1. SrGe5(P2Se6)3 [Pc]: r2SCAN+rVV10 average volume per atom 25.5 Å³/atom
2. WC-type vanadium mononitride: PBEsol ρ(300 K) 18.8 micro-ohm cm [observed: VN (fcc, Fm-3m): resistivity 85 μΩ cm]
3. orthorhombic BPH6 [Pmn21, #31]: HSE06 computed Eg (direct) 7.52 eV
4. tetragonal Ga2CdGeAs4 [I-42m, #121]: HSE06 computed energy band gap 0.82 eV
5. monoclinic Sc(C2H3O3N2)(OH)F [P21, #4], gap: HSE06, wavelength: 589, thickness: 500: r2SCAN with independent particles and HSE06's gap, at long wavelengths index of refraction n(λ → ∞) at the independent-particle level 1.62, IPA birefringence Δn(0) in the static limit 0.176
6. Pd2TeSe [P-6m2]: r2SCAN mass density 8.66 g cm⁻³, decomposition energy (negative if stable) 65 meV atom⁻¹, E_coh per atom 3.57 eV/atom, D(EF) 0.53 per eV per atom
7. monoclinic Ti2PoO6 [C2, #5]: HSE06 electronic contribution to the dielectric constant 5.50, lowest optical phonon frequency ω_opt(Γ) 86 cm^-1, highest phonon frequency at Γ with the non-analytical term correction 803 cm^-1
8. orthorhombic zinc tin nitride [Pna21, #33], temperature: 300: Boltzmann equation in PET-MAD, on a structure that the potential relaxed and DFT didn't relative weight of the Wigner coherence term in κ_lat at 300 K (BTE with an ML interatomic potential) 0.53 %, four-phonon scattering fraction for heat-carrying phonons at 300 K (BTE, MLIP) 5.3 %, MLIP-BTE mean free path Λ50 at 50% thermal conductivity accumulation at 300 K 237.4 nm, κL along a at 300 K (MLIP, BTE) 44.98 W/(m·K), b-axis lattice thermal conductivity at 300 K (machine-learned interatomic potential, phonon BTE) 43.63 W/(m·K), κL,c(300 K) from MLIP + phonon BTE 49.28 W/(m·K)
9. (0001)-oriented hexagonal cadmium(II) sulfide surface [P63/mmc, #194]: r2SCAN+D4 specific surface energy 0.32 J/m^2
10. LiAlCr4O8 [F-43m], temperature: 300: Boltzmann equation in r2SCAN+U (remark: without scattering by spins) directionally averaged κL at 300 K (BTE, r2SCAN+U) 54.42 W/(m·K), smallest principal value of the r2SCAN+U lattice thermal conductivity tensor at 300 K 54.4 W/(m·K), ratio of maximum to minimum directional lattice thermal conductivity at 300 K from the Boltzmann transport equation with r2SCAN+U 1.00
11. cubic ordered Mg0.5Cd0.5Ag3 [Fm-3m, #225]: r2SCAN mass density 9.19 g cm⁻³, decomposition energy (negative if stable) 9 meV atom⁻¹, E_coh per atom 2.58 eV/atom, D(EF) 0.22 per eV per atom
12. KYTe4 [P4/nbm], start: r²SCAN, carriers: electrons: G₀W₀@r2SCAN, with spin-orbit coupling where it matters, at 300 K G0W0 electron density-of-states effective mass 3.44 mₑ
13. hexagonal RhAlO3 [P63/mmc, #194]: r2SCAN mass density 6.04 g cm⁻³, decomposition energy (negative if stable) -18 meV atom⁻¹, E_coh per atom 5.63 eV/atom
14. tetragonal lithium hydrogen sulfide [P4/nmm, #129]: HSE06 computed Eg (direct) 3.94 eV
15. cubic MnMg3O4 [Pm-3m, #221], temperature: 300: Boltzmann equation in r2SCAN+U mean phonon Γ/ω at 300 K (r2SCAN+U BTE) 1.37 %, wave-like tunneling fraction of the lattice thermal conductivity at 300 K from the Boltzmann transport equation with r2SCAN+U 2.22 %
16. LiNb8O10 [I41/amd]: r2SCAN net magnetic moment μ 0.00 μB per atom
17. orthorhombic LaTlO3 [Pnma, #62]: HSE06 computed energy band gap 1.93 eV
18. cubic Zr3Mg4Y [Im-3m, #229]: r2SCAN (remark: the magnetic order is undecided) net magnetic moment μ 0.01 μB per atom
19. orthorhombic ZnSb2 [Pna21, #33], temperature: 600, bands: hse06, carriers: electrons, doping: 19: r2SCAN's bands fitted to HSE06's (with spin-orbit coupling) input bandgap (HSE06+SOC) 1.16 eV
20. orthorhombic NiHo2B10 [Pbam, #55]: r2SCAN maximum zone-center phonon frequency without the nonanalytic correction 1263 cm^-1, lowest optic-mode frequency ω_opt,min 64 cm^-1, RMS phonon frequency 636 cm^-1
21. orthorhombic GeSi2O6 [P212121, #19]: HSE06 computed energy band gap 6.62 eV
22. In2O3 [Ccce], temperature: 300: Boltzmann equation in PET-MAD, on a structure that the potential relaxed and DFT didn't isotropic average of the lattice thermal conductivity κl at 300 K from MLP-based BTE calculations 4.70 W/(m·K), κL along the highest-κL direction (BTE, MLIP, 300 K) 5.07 W/(m·K), lattice contribution to the thermal conductivity at 300 K, minimized over direction (Boltzmann equation, ML interatomic potential) 4.43 W/(m·K), κL anisotropy (max/min) at 300 K from the phonon BTE with an ML potential 1.14, direction-averaged LTC in the isotopically pure limit at 300 K (MLP-based phonon BTE) 4.71 W/(m·K), average fractional linewidth Γ/ω at T = 300 K from the phonon BTE with an ML potential 2.46 % [observed: In2O3 (Ia-3): thermal conductivity 10 W/(m K) (ceramic, 298 K, approximate value)]
23. (0 0 1)-oriented monoclinic LaTl2RbSeS2 surface [P21/m, #11]: r2SCAN+rVV10 ionisation energy 4.88 eV
24. hexagonal BiLiK2 [P63/mmc, #194], temperature: 300: Boltzmann equation in PET-MAD, on a structure that the potential relaxed and DFT didn't relative weight of the Wigner coherence term in κ_lat at 300 K (BTE with an ML interatomic potential) 4.03 %, four-phonon scattering fraction for heat-carrying phonons at 300 K (BTE, MLIP) 14.2 %, MLIP-BTE mean free path Λ50 at 50% thermal conductivity accumulation at 300 K 19.4 nm, κL along a at 300 K (MLIP, BTE) 1.46 W/(m·K), b-axis lattice thermal conductivity at 300 K (machine-learned interatomic potential, phonon BTE) 1.46 W/(m·K), κL,c(300 K) from MLIP + phonon BTE 1.23 W/(m·K)